Q: What does r²SCAN's bands with HSE06's correction to the gap (with spin-orbit coupling) give for cubic antiperovskite Ca3SbN (temperature: 300, doping: 20)?
A: The theoretical CBM − VBM energy difference with spin-orbit interaction (negative for overlap) is 1.00 eV.

Task: estimate the r²SCAN's bands with HSE06's correction to the gap (with spin-orbit coupling) result for ThTe4 (space group P4/nbm) (temperature: 300, doping: 20).
Answer: theoretical CBM − VBM energy difference with spin-orbit interaction (negative for overlap) 0.93 eV

Q: What does r²SCAN's bands with HSE06+D3's correction to the gap (with spin-orbit coupling) give for As2 Ba1 Li4 (space group #166) (temperature: 300, doping: 20)?
A: The theoretical CBM − VBM energy difference with spin-orbit interaction (negative for overlap) is 1.07 eV.